First-principles data

NbCl5 on clean Ru(0001), undissociated, 0.99 molecules/nm² | rev-vdW-DF2 (remark: the same calculation in r2SCAN+rVV10 missed its lab check) | E_slab+ads − E_slab − E_ads,free: -4.09 eV
bare Cu(111), reaction HfCpCl3 → Hf(C5H5)Cl2* + Cl* (HfCpCl3 = trichloro(cyclopentadienyl)hafnium) at a full inhibitor layer of acetylacetone (enol) (bound by Hacac → C5H7O2* + ½ H2; 2.7 per nm²), less one molecule per cell,, 1.48 nm² cell, gas at 10 Pa | transition-state theory on optB88-vdW//r²SCAN+rVV10 (remark: not checked against measurements; the inhibitors move aside, over an unknown barrier; with estimated vibrations) | Arrhenius activation energy referenced to the adsorbed state at 250 °C: 0.14 eV | log10(k/s⁻¹) from the adsorbed state at 250 °C: 11.7 | lg(k_rev/s⁻¹), T = 250 °C: 11.1 | log10(r_fwd / s⁻¹) per site at 250 °C, reverse reaction neglected: 4.1
magnesium on the zinc site with added hydrogen near the interface of a-HfO2 on a-InGaZn4O7, 2.3 Å into the a-InGaZn4O7 from interface 1 | r2SCAN meta-GGA (remark: one site in one model; not checked against measurements) | DFT reaction energy of passivation against H2 molecules, E_F at mid-gap in amorphous InGaZn4O7 (negative values exothermic): -1.61 eV
asymmetric (1 0 2)/(-4 3 -2) GB (θ = 56°) in NiSi with the MnP structure | DFT (PBEsol) (remark: not checked against measurements; a lower structure may exist) | grain boundary energy per unit area: 1.13 J m-2
cubic nickel disilicide [Fm-3m, No. 225], self-supporting film (orientation (111), thickness 3.11 nm), slab of 30 atomic layers cleaved to leave Si 0.78 Å above the underlying Ni plane on each face | r2SCAN meta-GGA (remark: this method missed its lab check on elements' work functions) | WF: 4.65 eV
the reaction MoO(CH3)Cl3* + H* → MoOCl3* + CH4* on Mo(111) | harmonic transition-state theory on RPBE//rev-vdW-DF2 (remark: only an estimate, as no saddle converged; a reactant or product has no intact minimum; further bonds break past the saddle) | base-10 logarithm of the per-site forward rate constant in s⁻¹ at 200 °C and unit coverages: 9.2 | base-10 logarithm of the per-site forward rate constant in s⁻¹ at 300 °C and unit coverages: 10.1 | base-10 logarithm of the per-site forward rate constant in s⁻¹ at 400 °C and unit coverages: 10.7
SiO2/Si(001) (model 4), Si dangling bond (backed by three Si, a centre of the Pb family) near the interface, 1.3 Å deep in Si, measured from interface 1 | HISS (remark: one site in one model; shallow levels aren't counted) | preferred charge state for a Fermi level at the Si valence-band edge: 0.00 e | stable defect charge at the n-type limit of the Si gap (E_F = E_CBM): -1 e
amorphous Si3N4 with 4.3 NH2 and 4.3 NH per 100 Å² of surface, bis(acetylacetonato)dioxomolybdenum adsorbed on a full inhibitor layer of acetic acid (bound by AcOH + NH2* → C2H3O2* + NH3; 4.3 per nm²), less one molecule per cell,, 1.16 nm² of surface per supercell | transition-state theory on HSE06-D3(BJ)//r²SCAN+rVV10 (remark: not checked against measurements; crowded by its periodic images; one patch of a glass that a learned potential made; the slab has a lower form; with estimated vibrations) | Arrhenius activation energy of molecular desorption at 250 °C: 1.03 eV | log10 of the molecular desorption rate constant in s⁻¹ at 150 °C: 6.3 | log10 of the molecular desorption rate constant in s⁻¹ at 250 °C: 8.7 | log10 of the molecular desorption rate constant in s⁻¹ at 350 °C: 10.2
magnesium cluster (n = 3) on a bare alpha-phase Al2O3(0001) substrate, most favorable lying-down configuration | r²SCAN+rVV10 | shortest Mg-Mg distance in the cluster: 3.12 Å | shortest adsorbate–O(surface) distance: 2.03 Å | overall charge state of the cluster from Bader charge analysis: 4.15 e | net spin magnetization of the cluster by Hirshfeld partitioning: 0.0 Bohr magnetons | adhesion energy relative to the free cluster frozen in its supported geometry (positive = bound): 5.26 eV
gas-phase dissociative ionization e⁻ + IrCp(PF3) → IrCp⁺ + PF3 + 2 e⁻ | r²SCAN-D4//ωB97X-D3(BJ) (remark: not checked against measurements; a ground state's spin is unsure) | thermochemical threshold E_th(0 K): 9.67 eV
one H atom on free-standing monolayer h-BN with a divacancy | RPBE-D3(0) on r²SCAN+rVV10 geometries (remark: barely checked against measurements) | energy released on binding the free atom at its most stable site: 4.41 eV | energy relative to ½ H2 (at its deepest site): -2.13 eV | energy relative to an adatom on the pristine sheet (at its deepest site): -4.36 eV
gas-phase electron-impact dissociative ionization InH2F + e⁻ → F⁺ + InH2 + 2e⁻ | PBE0-D3(BJ)//ωB97X-D3(BJ) (remark: not checked against measurements) | thermochemical threshold E_th(0 K): 22.36 eV